Simulation summary

Calculations on Nd3TiSb5 (P6_3/mcm, hexagonal) with r²SCAN (remark: 4f moments left out) yield a net magnetic moment of 0.0 μB per atom.

With r²SCAN, we obtain for the La4Sb3S (01-18) surface (R-3m, rhombohedral) a work function of 3.3 eV.

Calculations on La3Ru2Ga2 (P2_1/m, monoclinic) with r²SCAN yield a shear modulus of 22 GPa and a Young's modulus of 60 GPa.

With r²SCAN, we obtain for BaMg2Bi2 (P-3m1, trigonal) a calculated band gap of 1.1 eV.

Calculations on the (310) surface of alpha-CoV2O6 (C2/m) with r2SCAN+U (remark: perhaps lowered by a distortion) yield a surface energy of 0.9 J/m².

With r²SCAN, we obtain for D03 trimanganese silicide (transition: Curie) an energy of disordered spins above the order of 57 meV per spin, a share of their size that disordered spins keep of 101 % and a change of pressure as the spins disorder of -0.8 GPa.

Calculations on the (001) surface of Ca3Au2Bi2 (Immm) with r2SCAN+rVV10 yield a work function of 3.2 eV.

Calculations on the Fe2AlSi (111) surface (Pm-3m, cubic) with r²SCAN yield a surface energy of 1.9 J/m².

With HSEsol, we obtain for BaTeO3 (barium tellurite) (P2_1/m, monoclinic) a formation energy of -2.0 eV per atom.

Calculations on BaZn(SeO3)2 (P2_1/c, monoclinic) with r²SCAN yield a formation energy of -1.6 eV per atom.

Calculations on GeSCl2 (Pnna, orthorhombic) with HSE06 yield a calculated least direct gap of 4.47 eV.

With r²SCAN, we obtain for CaSnF6 (R-3, rhombohedral) a formation energy of -3.3 eV per atom.